Computed values

PET-MAD-S 1.6 (machine-learned potential) predicts that RbK₃I₄Br₂Cl₂ (P1, No. 1) has an elastic Debye temperature θ_D of 123.4 K. r²SCAN predicts that Ag₅ScF₈ (C2/m, No. 12) has an elastic Debye temperature θ_D of 150.5 K. PBEsol gives NbMo₃ (Fm3̄m, No. 225) an elastic Debye temperature θ_D of 442.5 K. PBEsol gives RbLuTe2 (R-3m) an elastic Debye temperature θ_D of 177.4 K. PBEsol predicts that Pd₅Mg (Cmmm, No. 65) has an elastic Debye temperature θ_D of 325.2 K. rVV10+SOC gives Ba₂HfS₂Se₂ (I4/mmm, No. 139) an elastic Debye temperature θ_D of 246.4 K. PBEsol gives Y₂AlC (R3̄m, No. 166) an elastic Debye temperature θ_D of 347.0 K. LDA predicts that BAl₂PAs₂ (I4̄m2, No. 119) has an elastic Debye temperature θ_D of 487.5 K and a hole eff. mass (directional harmonic avg.) of 0.267 m0. PET-MAD-S 1.6 (machine-learned potential) predicts that B₃N₂As (C222, No. 21) has an elastic Debye temperature θ_D of 1085 K. HSE06 predicts that YScSe2 (P4/mmm) has an elastic Debye temperature θ_D of 300.4 K. PBEsol predicts that Sc₄As₃N (Pm3̄m, No. 221) has an elastic Debye temperature θ_D of 471.5 K. PBEsol gives In₂AlGa₃Sb₆ (P1, No. 1) an elastic Debye temperature θ_D of 233.6 K. HSE06 gives FrYO₂ (P6₃/mmc, No. 194) an elastic Debye temperature θ_D of 293.0 K. PBEsol predicts that MgTaNi₂ (P4/mmm, No. 123) has an elastic Debye temperature θ_D of 329.1 K. r²SCAN gives AgAl3As2Te2 (P-4m2) an elastic Debye temperature θ_D of 264.4 K. PBEsol gives Ca₃SnSe₄ (Pm3̄m, No. 221) an elastic Debye temperature θ_D of 294.8 K. PBEsol gives V2TaMoSi4 (Pmm2) an elastic Debye temperature θ_D of 381.9 K. SevenNet-0 (machine-learned potential) gives NbSbP₂O₁₀ (P4mm, No. 99) an elastic Debye temperature θ_D of 584.5 K. r²SCAN gives CaMgTe₂ (R3̄m, No. 166) an elastic Debye temperature θ_D of 262.6 K. PBEsol predicts that FeCoSi4 (I422) has an elastic Debye temperature θ_D of 678.5 K. LDA predicts that Mg₂Y (I4/mmm, No. 139) has an elastic Debye temperature θ_D of 308.7 K. PBEsol predicts that BaAuGe₃ (I4mm, No. 107) has an elastic Debye temperature θ_D of 247.8 K. PBEsol gives MgZn4STe4 (I-4) an elastic Debye temperature θ_D of 229.9 K. PBEsol gives SiC (Pnnm) an elastic Debye temperature θ_D of 1064 K. Measurements on SiC (phase not stated) find a Debye temperature of 1200 K (298 K). PBEsol predicts that SrTiP2O8 (P-3) has an elastic Debye temperature θ_D of 425.1 K. PBEsol gives Ta₂Ru₂PtCo₃ (C2/m, No. 12) an elastic Debye temperature θ_D of 453.1 K. PET-MAD-S 1.6 (machine-learned potential) gives ordered In₀.₅Ga₀.₅Sb (I4̄2d, No. 122) an elastic Debye temperature θ_D of 219.3 K. PBEsol gives La₃YAs₄ (Cmmm, No. 65) an elastic Debye temperature θ_D of 294.7 K. PBEsol gives SrAgCu2 (R-3m) an elastic Debye temperature θ_D of 219.9 K. HSE06 predicts that TiIn₃N₄ (Pm, No. 6) has an elastic Debye temperature θ_D of 363.9 K. PBEsol predicts that TiHfNbIr (F-43m) has an elastic Debye temperature θ_D of 299.7 K. PBEsol gives CuAlSeTe (Cc, No. 9) an elastic Debye temperature θ_D of 266.9 K.